Relaxed structures from a DFT study of these cases:
- an O vacancy with added F near the interface of amorphous HfO2 on amorphous Al2O3
- an O vacancy near the interface of amorphous HfO2 on amorphous Al2O3

They can include metastable forms and reference structures, such as a clean host or a free molecule. Learned potentials proposed many of the starting structures, and made any amorphous part.

A periodic cell (Al52FHf40O157, charge +1), relaxed in r2SCAN:
250
Lattice="11 0 0 0 11 0 0 0 23.3476" pbc="T T T"
Al 3.316 7.162 0.017
O 0.762 4.516 0.148
Hf 0.057 6.554 0.236
Hf 1.202 9.502 0.343
Hf 4.703 2.297 0.438
O 2.428 0.168 0.542
O 9.68 3.079 0.51
O 3.762 5.455 0.534
O 7.122 7.262 0.621
Hf 8.18 1.842 0.808
Hf 4.525 9.99 0.969
Hf 8.077 8.94 1.093
O 1.75 7.605 1.171
O 10.065 8.232 1.153
O 4.429 7.829 1.327
O 8.601 10.98 1.484
O 7.488 4.978 1.575
O 0.996 1.935 1.682
Hf 5.367 5.824 1.842
O 6.322 9.824 1.808
O 4.413 1.162 2.016
O 5.074 3.764 1.956
O 10.202 5.652 2.019
Hf 0.082 3.77 2.141
O 0.898 9.846 2.365
O 7.077 1.768 2.633
O 3.454 9.938 2.656
Hf 2.353 0.719 2.757
O 1.658 4.4 3.039
Hf 2.902 7.999 3.059
Hf 10.678 8.307 3.145
O 8.45 9.024 3.175
Hf 8.439 5.259 3.31
O 3.917 6.285 3.325
Hf 7.394 10.889 3.363
O 9.549 3.477 3.523
O 6.609 6.459 3.494
Hf 5.283 2.635 3.653
O 1.198 7.157 3.709
O 3.478 1.823 4.145
O 9.419 6.95 4.194
O 7.093 3.977 4.343
O 1.255 0.852 4.45
O 8.962 0.556 4.5
O 4.501 4.225 4.614
Hf 2.594 5.17 4.59
Hf 7.459 7.923 4.735
O 6.363 9.754 4.744
Hf 8.39 2.515 5.041
O 3.203 8.535 4.955
O 10.776 9.143 4.977
O 6.441 1.572 5.158
Hf 10.762 0.092 5.48
O 1.896 3.519 5.567
Hf 5.705 5.545 5.646
O 7.728 6.06 5.789
O 5.745 7.581 5.864
Hf 4.636 9.276 6.003
O 4.17 0.261 6.089
Hf 2.612 1.63 6.091
O 10.029 5.077 6.125
O 1.307 6.047 6.053
Hf 10.509 7.178 6.088
O 10.286 2.085 6.188
O 8.581 8.603 6.227
O 3.796 5.878 6.453
O 1.408 0.017 6.839
O 8.085 3.166 6.911
O 4.335 2.817 7.014
Hf 0.613 4.127 6.997
Hf 5.655 1.251 7.143
O 0.908 8.204 7.328
O 9.891 10.617 7.426
O 7.721 0.813 7.49
O 6.247 4.993 7.538
Hf 8.402 5.104 7.49
Hf 2.543 6.938 7.642
Hf 7.907 9.829 7.575
O 5.855 10.116 7.716
O 1.585 2.438 7.829
O 3.693 8.682 7.845
O 9.588 6.918 7.869
Hf 9.412 1.798 8.072
O 10.047 3.803 8.421
O 1.463 5.346 8.409
Hf 0.634 9.932 8.36
Hf 4.87 4.006 8.648
O 3.812 0.801 8.654
O 5.985 2.308 8.935
O 4.09 5.903 9.292
O 0.006 0.833 9.373
O 8.342 9.216 9.373
Hf 4.223 9.983 9.35
O 8.358 5.481 9.549
Hf 2.17 1.694 9.614
O 3.144 3.536 9.697
O 2.113 10.331 9.755
Hf 9.433 7.319 9.864
F 5.848 8.329 9.907
O 10.981 8.687 9.938
O 8.855 2.157 10.003
O 2.217 7.308 9.991
Hf 2.095 5.223 10.293
O 5.84 10.832 10.443
O 0.754 3.732 10.538
Hf 9.556 4.038 10.515
O 5.595 3.941 10.792
Hf 5.618 1.842 10.88
Hf 4.43 7.071 10.895
O 10.556 6.025 10.988
Hf 7.343 9.672 11.131
O 3.726 1.482 11.226
O 3.727 8.948 11.164
Hf 10.221 0.865 11.295
Hf 1.528 8.909 11.359
O 8.37 7.872 11.495
O 1.284 1.444 11.599
O 8.26 0.287 11.781
O 8.227 4.418 12.033
Al 6.497 4.743 12.039
O 3.209 5.921 12.016
O 6.121 6.499 11.974
O 10.158 2.706 12.134
O 10.969 10.117 12.101
Al 0.869 3.173 12.237
Al 2.755 1.209 12.723
O 6.479 2.057 12.7
Al 10.751 6.269 12.759
O 1.121 7.449 12.821
Al 7.47 7.31 12.966
O 6.829 9.093 12.996
O 0.673 4.781 13.077
O 2.137 10.435 13.176
Al 8.128 1.347 13.36
O 2.256 2.909 13.35
O 9.07 6.316 13.533
O 4.251 0.637 13.644
Al 2.733 6.6 13.643
O 9.821 0.73 13.686
O 6.568 4.604 13.832
Al 0.337 10.663 13.874
Al 8.358 4.542 13.967
O 3.546 8.188 13.96
Al 5.624 1.538 14.206
O 8.629 2.814 14.312
Al 3.577 10.008 14.251
O 7.025 0.467 14.533
O 4.36 5.868 14.474
Al 1.538 4.079 14.679
O 6.75 7.29 14.722
Al 6.83 9.704 14.676
O 0.877 1.194 14.867
Al 10.229 2.112 14.92
Al 4.892 7.531 15.013
Al 5.381 4.616 15.121
O 1.939 5.833 15.078
O 10.826 9.623 15.205
O 10.842 3.806 15.325
O 5.17 9.487 15.28
O 5.223 2.814 15.372
O 8.226 9.163 15.611
O 8.415 5.199 15.78
O 3.047 10.78 15.765
Al 8.205 7.286 15.885
Al 2.194 1.328 16.039
O 2.41 3.186 15.985
O 9.981 7.064 16.19
O 9.656 1.201 16.324
Al 10.244 5.173 16.425
Al 9.322 10.402 16.352
Al 0.056 8.44 16.5
O 4.313 7.351 16.678
Al 2.265 6.248 16.82
O 5.851 4.886 16.87
Al 4.338 10.297 16.991
Al 5.505 2.406 17.145
O 1.626 7.914 17.148
O 5.282 0.734 17.256
Al 7.639 4.649 17.323
O 7.248 2.84 17.351
O 0.718 5.494 17.352
O 7.361 7.169 17.479
Al 8.514 1.646 17.562
O 10.346 9.68 17.63
O 8.013 10.966 17.602
O 2.483 1.539 17.745
Al 2.541 3.379 17.782
Al 5.618 7.629 17.812
O 9.576 4.362 17.917
O 3.195 5.173 17.897
O 5.537 9.35 18.022
O 2.966 10.067 18.2
O 4.412 3.162 18.408
Al 4.91 4.982 18.45
Al 2.122 8.653 18.683
Al 6.893 10.237 18.708
O 1.168 3.538 18.946
Al 0.157 5.045 19.031
O 9.133 2.046 19.133
O 7.617 5.121 19.064
O 5.33 6.587 19.174
Al 10.697 10.37 19.233
Al 2.691 0.503 19.252
Al 8.014 6.963 19.269
O 9.739 6.863 19.496
O 7.662 8.849 19.516
O 0.861 0.627 19.555
Al 8.819 3.834 19.581
O 0.685 8.982 19.672
O 3.071 7.919 19.941
O 1.127 6.252 19.959
O 6.712 0.43 20.087
Al 1.004 2.301 20.198
O 2.759 1.992 20.284
O 5.363 4.439 20.265
Al 3.986 3.212 20.387
O 9.454 10.776 20.392
Al 8.273 1.279 20.536
O 10.268 4.229 20.539
Al 0.011 7.551 20.452
O 3.792 10.647 20.538
Al 2.698 6.311 20.777
O 7.848 3.044 20.868
Al 5.728 6.093 20.983
O 7.28 6.971 21.013
O 2.994 4.535 21.123
Al 3.99 8.892 21.14
Al 7.259 8.712 21.227
Al 5.294 0.314 21.257
O 5.079 2.247 21.42
O 5.675 9.378 21.549
Al 6.392 3.494 21.646
O 4.333 6.973 21.719
O 0.488 2.417 21.91
Al 9.554 10.627 22.138
O 0.071 8.09 22.163
O 8.486 1.01 22.314
Al 10.382 3.873 22.346
O 6.385 5.101 22.418
O 1.947 6.355 22.425
O 8.401 9.309 22.446
O 9.45 5.544 22.72
O 3.122 8.972 22.78
Al 2.516 4.57 22.899
O 0.088 10.959 22.896
O 5.181 0.403 23.039
O 2.834 2.806 23.234
Al 1.357 1.558 23.284
O 6.634 2.731 23.305
Al 7.779 5.74 23.314

A periodic cell (Al52FHf40O157, net moment 1 μB), relaxed in r2SCAN:
250
Lattice="11 0 0 0 11 0 0 0 23.3476" pbc="T T T"
Al 3.317 7.168 0.017
O 0.763 4.521 0.145
Hf 0.051 6.558 0.249
Hf 1.202 9.51 0.336
Hf 4.702 2.299 0.444
O 2.426 0.174 0.528
O 9.681 3.078 0.503
O 3.762 5.458 0.525
O 7.118 7.267 0.624
Hf 8.174 1.847 0.814
Hf 4.517 9.999 0.979
Hf 8.063 8.951 1.101
O 1.746 7.612 1.165
O 10.038 8.217 1.156
O 4.426 7.831 1.329
O 8.598 10.985 1.478
O 7.481 4.968 1.572
O 1.001 1.94 1.678
O 6.31 9.831 1.825
Hf 5.356 5.824 1.852
O 4.403 1.149 2.01
O 5.062 3.761 1.963
O 10.189 5.63 2.007
Hf 0.079 3.767 2.147
O 0.865 9.863 2.342
O 7.047 1.758 2.605
O 3.421 9.931 2.648
Hf 2.349 0.728 2.762
O 1.645 4.409 3.049
Hf 2.88 7.987 3.062
Hf 10.648 8.349 3.149
O 8.437 9.031 3.18
Hf 8.432 5.239 3.312
O 3.891 6.27 3.313
Hf 7.379 10.899 3.393
O 9.544 3.452 3.509
O 6.604 6.447 3.483
Hf 5.29 2.633 3.663
O 1.156 7.183 3.7
O 3.475 1.839 4.137
O 9.399 6.936 4.171
O 7.096 3.953 4.34
O 8.972 0.555 4.488
O 1.26 0.843 4.453
O 4.509 4.224 4.632
Hf 2.601 5.145 4.613
Hf 7.445 7.9 4.729
O 6.379 9.739 4.77
O 3.188 8.527 4.943
O 10.759 9.153 4.979
O 6.459 1.532 5.122
Hf 8.399 2.506 5.061
Hf 10.768 0.096 5.497
O 1.897 3.497 5.57
Hf 5.688 5.529 5.706
O 7.709 6.035 5.799
O 5.738 7.57 5.864
O 4.179 0.249 6.036
O 1.289 6.022 6.048
Hf 4.614 9.261 6.014
Hf 2.63 1.618 6.115
O 10.011 5.014 6.074
Hf 10.502 7.141 6.058
O 10.274 2.067 6.208
O 8.6 8.543 6.21
O 3.773 5.904 6.443
O 1.401 0.009 6.845
O 8.054 3.138 6.921
O 4.356 2.799 7.032
Hf 0.597 4.098 7
Hf 5.65 1.216 7.154
O 0.888 8.196 7.314
O 9.874 10.578 7.43
O 7.709 0.78 7.47
Hf 8.403 5.067 7.49
Hf 7.886 9.782 7.526
O 6.23 4.968 7.579
Hf 2.508 6.937 7.654
O 5.834 10.095 7.684
O 1.606 2.429 7.824
O 9.642 6.824 7.839
O 3.657 8.683 7.83
Hf 9.39 1.749 8.108
O 10.046 3.777 8.413
O 1.469 5.315 8.404
Hf 0.614 9.921 8.37
O 3.796 0.737 8.586
Hf 4.892 3.948 8.735
O 5.978 2.224 8.968
O 8.211 8.954 9.233
O 4.085 5.844 9.331
O 0.011 0.858 9.358
Hf 4.246 9.945 9.361
O 8.355 5.456 9.543
Hf 2.188 1.65 9.597
O 3.14 3.496 9.732
F 5.706 8.244 9.738
Hf 9.425 7.272 9.826
O 2.106 10.31 9.761
O 10.962 8.681 9.933
O 8.778 2.197 9.978
O 2.209 7.298 9.962
Hf 2.1 5.207 10.296
O 5.938 10.745 10.385
O 0.743 3.733 10.532
Hf 9.562 4.016 10.526
O 5.659 3.884 10.791
Hf 5.777 1.742 10.934
Hf 4.452 7.062 10.895
O 10.565 6.009 10.982
Hf 7.577 9.756 11.075
O 3.839 1.393 11.186
O 3.711 8.928 11.18
Hf 10.123 0.787 11.278
Hf 1.516 8.902 11.35
O 8.428 7.877 11.481
O 1.318 1.425 11.557
O 8.078 0.54 11.874
O 3.204 5.916 12.022
O 6.142 6.498 11.967
O 10.146 2.671 12.105
O 8.243 4.43 12.06
Al 6.505 4.717 12.069
O 10.938 10.105 12.133
Al 0.86 3.125 12.209
Al 2.791 1.203 12.662
Al 10.758 6.255 12.745
O 6.407 2.214 12.815
O 1.126 7.439 12.815
Al 7.492 7.364 12.937
O 6.974 9.163 12.976
O 0.657 4.749 13.072
O 2.132 10.445 13.168
O 2.265 2.894 13.321
Al 8.096 1.441 13.435
O 9.091 6.342 13.543
Al 2.739 6.614 13.638
O 4.246 0.649 13.653
O 9.783 0.735 13.729
O 6.588 4.664 13.871
Al 0.326 10.693 13.875
Al 8.374 4.598 13.979
O 3.543 8.205 13.967
Al 3.572 10.023 14.243
Al 5.582 1.579 14.253
O 8.654 2.877 14.357
O 4.366 5.895 14.485
O 6.996 0.531 14.592
Al 1.537 4.081 14.649
O 6.761 7.338 14.706
Al 6.856 9.752 14.65
O 0.872 1.215 14.87
Al 10.238 2.135 14.935
Al 4.906 7.565 15.005
Al 5.387 4.649 15.14
O 1.938 5.839 15.066
O 10.838 9.654 15.219
O 10.859 3.826 15.348
O 5.187 9.512 15.257
O 5.199 2.855 15.421
O 8.23 9.203 15.627
O 8.426 5.239 15.799
O 3.053 10.793 15.765
Al 8.211 7.324 15.878
Al 2.201 1.345 16.024
O 2.413 3.199 15.969
O 9.988 7.095 16.198
O 9.675 1.234 16.351
Al 10.251 5.198 16.428
Al 9.334 10.435 16.353
Al 0.061 8.466 16.503
O 4.324 7.386 16.672
Al 2.262 6.263 16.803
O 5.862 4.928 16.887
Al 4.347 10.309 16.984
O 1.632 7.932 17.145
Al 5.509 2.421 17.171
O 5.281 0.75 17.282
Al 7.645 4.685 17.333
O 7.25 2.87 17.373
O 0.722 5.52 17.357
O 7.372 7.194 17.481
O 8.022 -0.001 17.614
Al 8.522 1.677 17.574
O 10.349 9.702 17.638
O 2.486 1.557 17.735
Al 2.54 3.397 17.765
Al 5.628 7.646 17.807
O 9.586 4.387 17.929
O 3.199 5.191 17.878
O 5.545 9.367 18.018
O 2.972 10.08 18.198
O 4.407 3.184 18.415
Al 4.906 5.006 18.451
Al 2.127 8.668 18.681
Al 6.894 10.262 18.704
O 1.175 3.555 18.941
Al 0.163 5.059 19.03
O 9.145 2.069 19.146
O 7.628 5.15 19.075
Al 2.695 0.519 19.242
O 5.329 6.609 19.173
Al 10.7 10.386 19.239
Al 8.021 6.992 19.27
O 0.865 0.643 19.549
O 9.742 6.894 19.507
O 7.667 8.876 19.515
Al 8.824 3.858 19.589
O 0.693 9 19.677
O 3.072 7.932 19.941
O 1.13 6.268 19.959
O 6.713 0.449 20.089
Al 1.008 2.317 20.193
O 2.761 2.005 20.279
O 5.363 4.457 20.263
Al 3.987 3.226 20.381
O 9.459 10.793 20.399
Al 8.275 1.297 20.539
O 10.277 4.246 20.543
Al 0.018 7.57 20.461
O 3.791 10.661 20.537
Al 2.701 6.325 20.779
O 7.848 3.063 20.87
Al 5.734 6.11 20.98
O 7.279 6.995 21.007
O 2.992 4.546 21.117
Al 3.99 8.906 21.14
Al 7.261 8.733 21.224
Al 5.293 0.328 21.256
O 5.079 2.26 21.415
O 5.675 9.392 21.54
Al 6.391 3.507 21.649
O 4.334 6.982 21.717
O 0.491 2.426 21.905
Al 9.546 10.641 22.148
O 0.076 8.105 22.173
O 8.476 1.023 22.315
Al 10.384 3.882 22.35
O 6.393 5.116 22.411
O 1.947 6.363 22.424
O 8.395 9.321 22.45
O 9.447 5.552 22.719
O 3.127 8.978 22.778
Al 2.514 4.576 22.894
O 0.085 10.97 22.893
O 5.18 0.407 23.038
O 2.837 2.812 23.229
Al 1.358 1.563 23.281
O 6.628 2.74 23.302
Al 7.779 5.746 23.325

A periodic cell (Al52FHf40O157, charge -1), relaxed in r2SCAN:
250
Lattice="11 0 0 0 11 0 0 0 23.3476" pbc="T T T"
Al 7.773 5.74 0.006
Al 3.31 7.179 0.023
O 0.758 4.531 0.153
Hf 0.039 6.565 0.27
Hf 1.19 9.522 0.34
Hf 4.702 2.308 0.447
O 2.411 0.183 0.521
O 9.674 3.081 0.507
O 3.76 5.471 0.526
O 7.102 7.265 0.635
Hf 8.166 1.846 0.811
Hf 4.502 10.014 0.985
Hf 8.042 8.959 1.112
O 1.738 7.623 1.162
O 10.016 8.215 1.164
O 4.417 7.843 1.337
O 8.596 10.985 1.466
O 7.469 4.969 1.598
O 0.996 1.954 1.681
O 6.298 9.85 1.815
Hf 5.345 5.843 1.876
O 4.381 1.149 2
O 5.051 3.772 1.958
O 10.169 5.627 2.016
Hf 0.058 3.773 2.168
O 0.833 9.884 2.334
O 7.005 1.753 2.553
O 3.391 9.938 2.644
Hf 2.339 0.745 2.771
O 1.623 4.428 3.062
Hf 2.855 7.992 3.072
Hf 10.612 8.393 3.164
O 8.415 9.043 3.189
Hf 8.413 5.242 3.35
O 3.861 6.273 3.308
Hf 7.356 10.92 3.409
O 9.534 3.45 3.531
O 6.592 6.454 3.504
Hf 5.288 2.645 3.657
O 1.116 7.221 3.699
O 3.47 1.862 4.128
O 9.38 6.951 4.187
O 7.092 3.94 4.359
O 8.983 0.573 4.453
O 1.263 0.844 4.461
O 4.513 4.238 4.635
Hf 2.6 5.132 4.634
O 6.329 9.722 4.72
Hf 7.437 7.919 4.77
O 3.177 8.528 4.943
O 10.722 9.171 4.995
O 6.46 1.502 5.051
Hf 8.399 2.494 5.109
Hf 10.755 0.118 5.512
O 1.888 3.488 5.572
Hf 5.683 5.527 5.743
O 7.704 6.032 5.815
O 5.724 7.563 5.877
O 4.189 0.248 5.997
O 1.274 6.018 6.044
Hf 4.61 9.26 6.014
Hf 2.645 1.619 6.13
O 9.997 4.99 6.066
Hf 10.5 7.134 6.056
O 10.255 2.058 6.243
O 8.553 8.563 6.276
O 3.759 5.914 6.443
O 1.417 0.016 6.842
O 4.388 2.794 7.025
O 8.024 3.152 6.95
Hf 0.578 4.076 7.014
Hf 5.664 1.192 7.121
O 7.726 0.785 7.279
O 0.885 8.2 7.3
O 9.909 10.553 7.416
Hf 8.406 5.062 7.511
O 6.223 4.976 7.615
Hf 2.492 6.946 7.654
Hf 7.924 9.805 7.655
O 5.849 10.104 7.674
O 1.636 2.438 7.82
O 9.685 6.79 7.842
O 3.62 8.708 7.808
Hf 9.331 1.697 8.164
O 10.048 3.756 8.426
O 1.479 5.3 8.399
Hf 0.627 9.926 8.36
O 3.786 0.715 8.538
Hf 4.93 3.903 8.777
O 6 2.15 8.954
O 0.034 0.898 9.346
O 8.059 8.696 9.251
O 4.098 5.79 9.372
Hf 4.245 9.936 9.362
Hf 2.218 1.638 9.583
O 8.372 5.446 9.561
F 5.565 8.171 9.589
O 3.167 3.468 9.753
Hf 9.443 7.239 9.832
O 2.111 10.305 9.77
O 2.227 7.292 9.938
O 10.969 8.675 9.916
O 8.693 2.267 9.991
Hf 2.124 5.194 10.288
O 5.977 10.654 10.357
O 0.766 3.726 10.531
Hf 9.594 4.008 10.538
O 5.744 3.835 10.773
Hf 5.94 1.664 10.927
Hf 4.468 7.052 10.902
O 10.599 5.989 10.991
Hf 7.658 9.729 11.02
Hf 10.069 0.749 11.202
O 3.962 1.337 11.167
O 3.711 8.913 11.195
Hf 1.518 8.903 11.342
O 1.395 1.423 11.527
O 8.545 7.89 11.544
O 8.01 0.579 11.866
O 6.184 6.498 11.947
O 3.203 5.913 12.027
O 10.169 2.623 12.079
O 8.283 4.436 12.083
Al 6.543 4.7 12.064
O 10.932 10.122 12.111
Al 0.885 3.086 12.193
Al 2.856 1.2 12.615
Al 10.771 6.24 12.749
O 6.409 2.25 12.839
O 1.133 7.434 12.817
Al 7.526 7.384 12.938
O 7.013 9.175 12.975
O 0.656 4.718 13.075
O 2.137 10.442 13.156
O 2.296 2.884 13.313
Al 8.094 1.445 13.44
O 9.118 6.335 13.576
Al 2.741 6.619 13.635
O 4.256 0.645 13.668
O 9.749 0.711 13.759
O 6.604 4.68 13.874
Al 0.319 10.707 13.851
Al 8.391 4.606 13.986
O 3.545 8.206 13.976
Al 3.569 10.024 14.238
Al 5.584 1.591 14.253
O 8.665 2.883 14.359
O 4.374 5.899 14.485
O 6.992 0.544 14.608
Al 1.54 4.072 14.633
Al 6.866 9.762 14.638
O 6.77 7.341 14.707
O 0.866 1.224 14.854
Al 10.237 2.134 14.933
Al 4.915 7.571 15.002
Al 5.398 4.655 15.136
O 1.94 5.835 15.061
O 10.851 9.661 15.209
O 5.194 9.515 15.257
O 5.203 2.862 15.43
O 10.864 3.826 15.359
O 8.235 9.211 15.631
O 8.431 5.239 15.814
O 3.05 10.793 15.764
Al 8.217 7.334 15.878
Al 2.198 1.348 16.008
O 2.414 3.2 15.963
O 9.99 7.103 16.21
Al 9.343 10.45 16.338
O 9.693 1.248 16.367
Al 10.254 5.2 16.43
Al 0.065 8.477 16.495
O 4.325 7.388 16.669
Al 2.263 6.265 16.795
O 5.863 4.935 16.889
Al 4.346 10.311 16.978
O 1.633 7.935 17.142
Al 5.511 2.423 17.175
O 5.277 0.752 17.301
Al 7.643 4.692 17.339
O 7.253 2.876 17.384
O 0.725 5.525 17.36
O 7.372 7.2 17.482
O 8.025 0.011 17.609
Al 8.531 1.685 17.578
O 10.355 9.715 17.63
O 2.478 1.558 17.725
Al 2.535 3.397 17.758
Al 5.628 7.65 17.804
O 9.595 4.395 17.942
O 3.196 5.192 17.871
O 5.542 9.369 18.016
O 2.969 10.082 18.195
O 4.404 3.188 18.414
Al 4.901 5.011 18.447
Al 2.122 8.671 18.68
Al 6.889 10.276 18.692
O 1.174 3.558 18.942
Al 0.164 5.063 19.031
O 7.63 5.158 19.078
Al 2.691 0.525 19.235
O 9.154 2.074 19.151
O 5.322 6.614 19.169
Al 10.695 10.39 19.237
Al 8.02 7.004 19.268
O 0.861 0.647 19.55
O 9.738 6.905 19.514
O 7.668 8.892 19.507
Al 8.827 3.866 19.594
O 0.687 9.003 19.676
O 3.066 7.939 19.943
O 1.127 6.274 19.962
O 6.708 0.458 20.082
Al 1.004 2.321 20.195
O 2.758 2.011 20.272
O 5.356 4.466 20.261
Al 3.981 3.235 20.38
O 9.455 10.794 20.401
Al 8.272 1.301 20.535
Al 0.015 7.575 20.469
O 3.783 10.668 20.532
O 10.276 4.254 20.552
Al 2.697 6.332 20.785
O 7.839 3.066 20.858
Al 5.733 6.118 20.98
O 7.269 7.012 20.993
O 2.987 4.552 21.12
Al 3.984 8.914 21.141
Al 7.255 8.746 21.215
Al 5.287 0.336 21.252
O 5.075 2.267 21.407
O 5.669 9.403 21.526
Al 6.388 3.515 21.644
O 4.331 6.99 21.716
O 0.491 2.434 21.908
O 0.066 8.109 22.18
Al 9.532 10.642 22.152
O 8.465 1.027 22.307
Al 10.382 3.892 22.361
O 6.404 5.124 22.402
O 1.942 6.372 22.426
O 8.38 9.323 22.453
O 9.437 5.557 22.73
O 3.123 8.987 22.777
Al 2.51 4.588 22.902
O 0.07 10.975 22.891
O 5.168 0.414 23.032
O 2.837 2.823 23.23
Al 1.355 1.577 23.287
O 6.625 2.75 23.291
